DFT-LDA gives C49 ZrSi2 (-3% [100] uniaxial strain) a mean density of states in a window of roughly ±0.2 eV centred on EF of 0.235 states/eV per atom.
SCAN+rVV10 predicts that YHfN2 (R-3m, No. 166) has a mean density of states in a window of roughly ±0.2 eV centred on EF of 0.211 states/eV per atom and an average Fermi velocity of 9.182 10⁵ m/s.
HISS predicts that Rh5Cu (P4/mmm, No. 123) has a mean density of states in a window of roughly ±0.2 eV centred on EF of 0.692 states/eV per atom.
DFT-LDA gives Au2As (Fm-3m, No. 225) a mean density of states in a window of roughly ±0.2 eV centred on EF of 0.281 states/eV per atom and an average Fermi velocity of 8.491 10⁵ m/s.
v2-sregTM gives MnCo (Pm-3m, No. 221) a mean density of states in a window of roughly ±0.2 eV centred on EF of 0.789 states/eV per atom, an average Fermi velocity of 3.492 10⁵ m/s, a spin polarisation near the Fermi level of 85.19 % and a largest on-site spin moment of 2.887 μB.
r2SCAN meta-GGA gives HfW2MoSi4 (Pm) a mean density of states in a window of roughly ±0.2 eV centred on EF of 0.413 states/eV per atom.
HSE06 hybrid DFT gives CsRbHgF6 (P3m1, No. 156) (remark: doubtful: the average over energy may be far from the value at the Fermi level itself, and can even change the other way) a mean density of states in a window of roughly ±0.2 eV centred on EF of 0.947 states/eV per atom.
HSE06 hybrid DFT predicts that BaSrZn (P4/mmm, No. 123) has a mean density of states in a window of roughly ±0.2 eV centred on EF of 0.786 states/eV per atom.
LDA (VWN) gives Bi2O2Te (I4/mmm, No. 139) a mean density of states in a window of roughly ±0.2 eV centred on EF of 0.068 states/eV per atom.
DFT (PBEsol) gives MoRu3 (P63/mmc, No. 194) a mean density of states in a window of roughly ±0.2 eV centred on EF of 0.927 states/eV per atom.
DFT (PBEsol) gives CaNiGeH (P4/nmm, No. 129) a mean density of states in a window of roughly ±0.2 eV centred on EF of 0.361 states/eV per atom.
Experiment gives CoPt3 (Cu3Au type, Pm-3m) an ordered moment of 1.64 μB (for Co, atomically ordered). HSE06 hybrid DFT predicts that CoPt3 (I4/mmm, No. 139) has a mean density of states in a window of roughly ±0.2 eV centred on EF of 0.701 states/eV per atom, a spin polarisation near the Fermi level of -48.55 % and a largest on-site spin moment of 2.446 μB.